K2CrSe2 in Ibam was studied in r2SCAN meta-GGA (remark: not the ground state), where its formation enthalpy equals -1.07 eV per atom.
Cd2Zn5S7 in R3m was studied in r2SCAN meta-GGA, where its formation enthalpy equals -0.90 eV per atom.
monoclinic strontium lanthanum zinc silicide SrLaZn2Si2 in C2/m was studied in PET-OMat-S (machine-learned potential), where its formation enthalpy equals -0.53 eV per atom.
tetragonal Sc4FeCo intermetallic in P4/mmm was studied in r2SCAN meta-GGA (remark: doubtful: it includes the strain energy of another functional's geometry), where its formation enthalpy equals -0.12 eV per atom.
Within SCAN, tetragonal gold silver antimonide Au2AgSb in P4/mmm (remark: doubtful: it includes the strain energy of another functional's geometry) is found to have a formation enthalpy of 0.02 eV per atom.
Within DFT-LDA, rhombohedral Bi2S2Se in R-3m is found to have a formation enthalpy of -0.45 eV per atom.
Within GAM, CdHg2S2Se in R3m is found to have a formation enthalpy of -0.16 eV per atom.
tetragonal hafnium tantalum cobalt silicide HfTaCoSi2 in I-4m2 was studied in BEEF-vdW, where its formation enthalpy equals -0.09 eV per atom.